Computed values

Al₂GaInN₄ (P3m1), (112̄0) surface plane, 8.1 Å film
functional: GGA-PBEsol
electron affinity: 4.16 eV

Br₆PbTi (R3), isolated sheet, 2 layers
functional: rSCAN
remark: doubtful
electron affinity: 5.62 eV

hexagonal potassium antimonide, (0001) surface plane, 21.4 Å film
functional: r²SCAN+rVV10
electron affinity: 1.67 eV
observed: K3Sb (hexagonal, P63/mmc): electron affinity 1.6 eV (n-type photocathode)

ZrNF (P21/c), (001) surface, 10.6 Å film
functional: GGA-PBEsol
electron affinity: 1.47 eV

BiSbSeTe₂, neutral Te vacancy (site 3 of 4) in a sheet, 20-atom cell
functional: PBEsol+D3(BJ)
remark: doubtful
electron affinity: 4.51 eV

Hg₂SSb₂Se₅, isolated sheet
functional: GGA-PBE
remark: doubtful
electron affinity: 4.83 eV

B1 magnesium oxide, (110) surface plane, 14.9 Å film
functional: DFT-LDA
electron affinity: 2.89 eV
observed: MgO (Fm-3m): electron affinity 1 eV

HfMoS₆Sn, Ga substitutional on Sn in a sheet, 1 in 4
functional: r²SCAN
remark: doubtful
electron affinity: 5.64 eV

HfS₆Zr₂, neutral Zr vacancy in a sheet, 27-atom cell
functional: r²SCAN
remark: doubtful
electron affinity: 5.07 eV

GeO₄Sn (Cmmm), (010) surface plane, 13.1 Å film
functional: PBE0@PBE
electron affinity: 5.96 eV

C₆PbSi₅ (P31m), (101̄0) surface plane, 9.6 Å film
functional: HSE06@PBE
electron affinity: 4.01 eV

In2SeS (R3m), sheet, 3 layers
functional: PBE0@PBE
remark: doubtful
electron affinity: 4.57 eV

GeO₄Ti (P2₁/c), (001) surface plane, 9.8 Å film
functional: TPSS
electron affinity: 4.64 eV

B₂InN₃ (R3̄c), isolated sheet, 3 layers
functional: r²SCAN
electron affinity: 3.08 eV

zinc-blende boron phosphide (F4̄3m), (110) surface plane, 16.0 Å film
functional: HSE
electron affinity: 4.78 eV

boron trioxide (R3̄c), isolated sheet, 4 layers
functional: SCAN
electron affinity: 2.10 eV

fluorite-type strontium chloride (Fm3̄m), (110) surface plane, 17.1 Å film
functional: GGA-PBE
electron affinity: 1.14 eV

ScAl5N6 (C2/m), (010) surface, 13.2 Å film
functional: rev-vdW-DF2
electron affinity: 3.84 eV

Ge5C3 (Cm), (010) surface, 6.7 Å film
functional: rev-vdW-DF2
electron affinity: 4.42 eV

Ga₂S₂Se (Cc), (010) surface plane, 13.1 Å film
functional: GGA-PBEsol
electron affinity: 4.61 eV

Zn3S2Se (P3m1), (11-20) surface, 3.9 Å film
functional: GGA-PBEsol
electron affinity: 3.27 eV

AlBN₂ (R3m), (112̄0) surface plane, 8.5 Å film
functional: GGA-PBE
electron affinity: 2.56 eV

HgZnS2 (P3m1), (11-20) surface, 5.9 Å film
functional: HSE06@PBE
electron affinity: 3.86 eV

cubic aluminum nitride (F4̄3m), (110) surface plane, 9.3 Å film
functional: DFT-LDA
electron affinity: 3.13 eV
observed: AlN (wurtzite, P63mc): electron affinity 1.9 eV (298 K)

akimotoite (MgSiO3) (R-3), (10-11) surface, 7.8 Å film
functional: PBE+D3(BJ)
electron affinity: 2.15 eV

Ga₆S₃Se₂Te, isolated sheet
functional: r²SCAN
remark: doubtful
electron affinity: 3.87 eV

BrCd₂ClH₂O₂ (P3m1), (112̄0) surface plane, 7.4 Å film
functional: GGA-PBEsol
electron affinity: 4.26 eV

Ga3AlN4 (P3m1), (11-20) surface, 8.0 Å film
functional: GGA-PBE
electron affinity: 3.95 eV

Hf₂SSe₃, isolated sheet
functional: TPSS
electron affinity: 5.07 eV

BaHfLa₂O₆, (001)-oriented film, about 9 Å thick (on the ordered crystal's own axes), with Y for the outermost La
functional: GGA-PBEsol
electron affinity: 1.50 eV

CdO₂Zn (P3m1), (112̄0) surface plane, 13.5 Å film
functional: r²SCAN
electron affinity: 4.82 eV

CdCl2-type cobalt(II) chloride, isolated sheet, 3 layers
functional: LDA+U
electron affinity: 5.36 eV